Simulation summary

According to PBEsol+D3(BJ), GaBaCsCl6 (space group P312) has an effective mass of electrons of 0.76 m0.